NbCrSi (Pnma) was studied in r²SCAN, where its Drude plasma frequency equals 1.48 eV, its rms Fermi velocity ⟨v_F²⟩^(1/2) equals 2.29 ×10⁵ m/s, its λ × ρ0 equals 53.7 ×10⁻¹⁶ Ω m², its smallest principal plasma frequency equals 1.46 eV, its plasma frequency along the direction where it is highest equals 1.51 eV and its ρλ product along the best axis equals 52.1 ×10⁻¹⁶ Ω m². Within r2SCAN+rVV10, KLiSbCl₆ (P3̄1c) is found to have a distance between the nearest antimony and chlorine atoms of 2.52 Å, a distance between the nearest lithium and chlorine atoms of 2.55 Å and a distance between the nearest potassium and chlorine atoms of 3.08 Å. Pd6BiTe (P4/mmm) was studied in r²SCAN, where its average partial charge on palladium by Bader partitioning equals -0.15 e, its average partial charge on bismuth by Bader partitioning equals 0.70 e and its average partial charge on tellurium by Bader partitioning equals 0.22 e. Within r2SCAN+rVV10, Rb₈Sb₂Se (Immm) is found to have a cell volume per atom of 42.7 Å^3/atom.